Within r²SCAN, the (110) surface of zinc-blende InP (F-43m) (4.2 Å film) is found to have a computed smallest direct gap of 2.208 eV. As measured, bulk InP (F-43m) has a band gap of 1.34 eV (298 K).
Substitutional Zn (Zn_Cu) in fcc copper (on 1 of 27 sublattice sites) was studied in GGA-PBE, where its substitution energy equals -0.16 eV.
Within PET-OMAD-S (machine-learned potential), TeSe₇ (Pm3̄m) is found to have a formation energy of 0.09 eV per atom.
The (111) surface of Co (Fm-3m) (12.0 Å film) was studied in revPBE, where its work function equals 4.63 eV. Measurements on Co (fcc, Fm-3m) find a work function of 5 eV.
MnVO₄ (Cmcm) was studied in r²SCAN, where its magnetic moment equals 0.67 μB per atom.
lanthanum ferrite (Pm3̄m) was studied in GGA-PBEsol, where its magnetic moment equals 0.54 μB per atom. In experiments on LaFeO3 (orthorhombic perovskite, Pnma), the saturation moment per atom is 0.0088 μB (single crystal, in a saturating field, weak ferromagnetic moment of canted antiferromagnet).
Within HSE06, a freestanding sheet of vanadium(III) bromide (remark: doubtful: the cells may be in different spin or electronic states, so their differences needn't come from the stated change) is found to have a computed band gap of 2.51 eV.
RuNbO₄ (Cmmm) was studied in optB88-vdW, where its magnetic moment equals 0.00 μB per atom.
Within r²SCAN, a Cu substitutional on Li (Cu_Li) (site 2 of 2) in Li₂ZrTeO₆ (R3) (on 1 of 8 sublattice sites) is found to have a lattice constant a of 5.193 Å, a lattice constant c of 13.88 Å, a mean distance from the doped site to its 3 nearest neighbours of 1.969 Å and a change in volume per atom of 0.850 %.
Within r²SCAN, a Ti substitutional on Nb (Ti_Nb) in wolframite-type indium niobate (on 1 of 4 sublattice sites) is found to have a net spin moment of the cell of 1 μB and a largest spin moment on one atom of 0.150 μB.
A Cd substitutional on Al (Cd_Al) in ScAl (R3̄m) (biaxial ε_∥ = +4.5% on (111), doping level 1/16) was studied in RPBE (remark: doubtful: it includes the strain energy of another functional's geometry), where its substitution energy equals 0.20 eV.
CoAg (P6̄m2) was studied in PET-OMat-S (machine-learned potential), where its bulk modulus equals 125 GPa.